| Formula | Space group | Method | Result |
|---|---|---|---|
| Hf5Re24 | I-43m | r2SCAN meta-GGA | Drude plasma energy ħΩ_p 1.74 eV; RMS Fermi velocity 1.52 ×10⁵ m/s; ρ·λ 26.6 ×10⁻¹⁶ Ω m² |
| BaBr8K6 | Fm-3m | r2SCAN+rVV10 | me* 0.40 m_0 |